Simulation summary

* gaseous TiCl3(OAc)⁺, doublet, cation of: (acetato)trichlorotitanium: ωB97X-D3(BJ) shortest Ti-Cl distance (center to ligand) 2.104 Å, longest Ti-Cl distance (center to ligand) 2.281 Å, Ti-O distance (center to ligand) 1.944 Å, smallest Cl-Ti-Cl angle 69 degrees, largest Cl-Ti-Cl angle 112 degrees, smallest Cl-Ti-O angle 96 degrees
* non-crystalline In–Ga–Zn oxide with [In]:[Ga]:[Zn] = 2:2:1, Ga atom (bonded to 5 O at 1.82 to 2.08 Å), quenched sample no. 7, free of defects: r²SCAN with semicore states (remark: such values missed their lab check; a learned potential made the glass) quadrupole coupling C_Q of ⁷¹Ga -14.9 MHz
* alpha-silicon nitride, Cd(Si) center, at the 6c position, 4 × N at ⟨d⟩ = 1.73 Å: r²SCAN with HSE06 band edges + a polaron self-interaction correction (remark: a charge may not be stable; such peaks were too low in GaN) emission peak if radiative (electron capture at charge -1) 3.53 eV
* metallic rhodium (Rh) (Fm-3m, no. 225), Cl bound to a monovacancy: RPBE on rescaled r²SCAN geometries (remark: not checked against measurements; the small cell strains the interstitial, raising its energy) log10 of the vacancies per host atom needed to trap half of the Cl (100 °C) -56.2, log10 of the vacancies per host atom needed to trap half of the Cl (400 °C) -32.1, log10 of the vacancies per host atom needed to trap half of the Cl (800 °C) -21.0
* splitting of TeF(g) into atomic tellurium and atomic fluorine: r²SCAN-D4//ωB97X-D3(BJ) (remark: not checked against measurements) bond dissociation energy at 0 K 3.52 eV
* cyclo[C(CC)CCH(O)CHCHCH]* → cyclo[C(CC)CCH(O)CCHCH]* + H* on Mo(111): RPBE//rev-vdW-DF2 (remark: not checked against measurements) reaction energy (each species adsorbed separately) 0.58 eV
* amorphous In-Zn mixed oxide with a molar In-to-Zn ratio of 1:2, In atom (bonded to 6 O; 3.34 Å from the defect) at an O vacancy holding two H (charge 0; as two H on metals; the missing O was bonded to 4 In; nearest metals In at 2.3 Å, In at 2.6 Å, In at 2.6 Å, In at 2.8 Å and Zn at 3.0 Å): HSE06 on r²SCAN geometries (remark: such values missed their lab check, which had only other elements; a learned potential made the glass; the sign means little, as η is near 1) quadrupole coupling C_Q of ¹¹⁵In 211 MHz
* fcc Cu(111) / fluorite PtAl2(110) junction, layers listed bottom to top, 14:3 commensurate supercell, up to 2.4% strain, close-packed directions misaligned by 4° between successive crystals: RPBE (remark: the same calculation in r2SCAN missed its lab check; an idealized interface) work of adhesion (between the lower Cu and the upper PtAl2) 1.91 J/m²
* AlTa2C (P6_3/mmc, no. 194), H(i) center, lowest-energy site, H coordinated by 3 Al and 2 Ta: r²SCAN (remark: rough, from a coarse k-mesh) relaxation volume -0.1 Å³
* two-atom system of uncharged Pd and Os in free space, spin treatment: unrestricted, state: lowest found: scalar-relativistic r²SCAN expectation value of S² (1.5 Å apart) 2.01, expectation value of S² (1.6 Å apart) 6.02, expectation value of S² (1.8 Å apart) 6.03, expectation value of S² (2 Å apart) 6.04, expectation value of S² (2.2 Å apart) 6.08
* a free-standing (110) film of 8 cation layers cut from polar orthorhombic (Pca21) HfO2, polar axis c, with 5 H2O taken up on each face per 36 Å² cell: r²SCAN+rVV10 (remark: not checked against measurements; some molecules are loosely bound and turn easily; sensitive to the arrangement of H; the k-mesh can miss a band edge) electron affinity (from the bulk band edge, face with the higher vacuum level) 0.91 eV, electron affinity (from the bulk band edge, face with the lower vacuum level) 0.72 eV
* electron ionization of gaseous Ni(CO)2 with neutral loss of Ni(CO) to leave CO⁺ and 2 free electrons: ωB97M-V//ωB97X-D3(BJ) (remark: not checked against measurements) thermochemical threshold energy at 0 K 15.91 eV
* amorphous InGaZnO4, In atom (neighbours O at 2.08, 2.16, 2.17, 2.20, 2.25 and 2.32 Å; nearest metal Ga at 2.97 Å; 4.4 Å from the defect) at an O vacancy holding two H (charge +1; as two H on metals; the missing O was bonded to 2 In, 1 Ga and 1 Zn; nearest metals Ga at 2.1 Å, In at 2.2 Å, Zn at 2.3 Å, In at 2.5 Å and Zn at 3.2 Å): r²SCAN (remark: a learned potential made the glass; the structure isn't a minimum in HSE06; this form is never the stable one in HSE06) net s spin on the atom (in its PAW sphere) -0.002 electrons, net p spin on the atom (in its PAW sphere) 0.003 electrons, net d spin on the atom (in its PAW sphere) 0.005 electrons
* Pca2_1 Hf0.5Zr0.5O2(111) ferroelectric capacitor with V-terminated VN(111) electrodes under short-circuit boundary conditions, cation-ordered monodomain film of 6 cation layers, rocksalt VN electrodes strained to the film lattice, sharp interfaces, P relative to cubic fluorite: r²SCAN+rVV10 (remark: this method missed its lab check; the electrode is strained by up to 6.9%; an electrode reconstructed; includes any change in the interface's bonding) change in the electron barrier on polarization switching (pointing away from the electrode minus toward it) 0.10 eV, change in the electron barrier on polarization switching (pointing away from the electrode minus toward it, scaled to a thick film) 0.10 eV, effective screening length 0.014 Å
* In at an Ta site in a-Ta4N5, average over sites: RPBE on r²SCAN geometries (remark: not checked against measurements; a learned potential made the glass; only 2 sites gave a value; sites were chosen for an easy hop of the host's atom) binding energy to a neighbouring Ta vacancy (positive if they attract) 0.05 eV
* reaction Al(CH3CH(CH2)CH3)3* + Ti(N(CH3)2)2Cl2* → Al(CH3CH(CH2)CH3)3Cl* + Ti(N(CH3)2)2Cl* on Al-terminated Al3Ti(110): r²SCAN+rVV10//rev-vdW-DF2 (remark: the same calculation in rev-vdW-DF2 missed its lab check) activation barrier from the separately adsorbed reactants 0.67 eV
* bare Ru(0001) slab, C atom (in CH3; bonded to 3 H, and to 3 Ru of the surface) of the adsorbed product of the step SiMe3* → SiMe2* + Me* (earlier: SiMe3(NMe2) dissociates at its bond to NMe2), at a coverage of 0.99/nm²: r²SCAN+rVV10 (remark: the product may have lower forms) shortest bond length C-H 1.11 Å, longest bond length C-H 1.12 Å, shortest bond length C-Ru (to the surface) 2.26 Å, longest bond length C-Ru (to the surface) 2.33 Å, height above the adsorbate-free surface's top heavy atom 1.7 Å
* wurtzite AlN with Mg on 25% of the cation sites and Ta on 12.5% of the cation sites, (0001) film at -1% biaxial strain, one quasi-random Al30Mg12Ta6N48 cell, lowest unconstrained path found for polarization reversal in 48 formula units: HSE06 on r²SCAN+rVV10 geometries (remark: not checked against measurements) switching barrier 60.5 meV per formula unit
* the gas-phase dissociative electron attachment e⁻ + CrO(OH) → CrO + OH⁻: B2GP-PLYP-D3(BJ)//ωB97X-D3(BJ) (remark: not checked against measurements; spin-contaminated) thermochemical threshold energy at 0 K 3.27 eV
* Heusler SnNi2Mg: HSE (remark: not checked against measurements) product ρλ of resistivity and mean free path (constant mean free path) 8.18 ×10⁻¹⁶ Ω m²
* SiO2(101) (α-cristobalite, single SiOH: 4.9 nm⁻²), surface O atom (bonded to H and Si, and to Hf of the adsorbate; level with the adsorbate-free surface's top heavy atom) beside the adsorbed product of the step O-HfCl3* + N2H4 → O-HfCl2(NHNH2)* + HCl (earlier: HfCl4 binds at O-H and loses Cl as HCl), at a coverage of 0.61/nm²: r²SCAN+rVV10 (remark: the product may have lower forms) bond length O-H 0.97 Å, bond length O-Si 1.67 Å, bond length O-Hf (to the adsorbate) 2.39 Å
* gas-phase reaction Ir(hfac)(CO)2 → Ir(CO)2 + hfac, hfac: hexafluoroacetylacetonate: a collision-limit estimate on ωB97M(2)//PBE0-D3(BJ) with Lindemann falloff (remark: not checked against measurements; spin-orbit coupling is treated only roughly) log10 of an upper bound on the rate constant in s⁻¹ (300 °C, in 100 Pa of N2) -22.2
* rs-Al0.67Sc0.33N doped with 2.08 cation% Be and 2.08 anion% O, zero stress, one Al31Sc16BeN47O special quasirandom structure (SQS): DFT-LDA (remark: the same calculation in r2SCAN+rVV10 missed its lab check) energy relative to the wurtzite phase 10.5 meV per formula unit
* IrO(CH2CHCH2)(ads) on Ir(111): r²SCAN+rVV10//rev-vdW-DF2 (remark: the same calculation in rev-vdW-DF2 missed its lab check) formation energy (against Ir(s), CH4(g), H2O(g) and H2(g)) 3.74 eV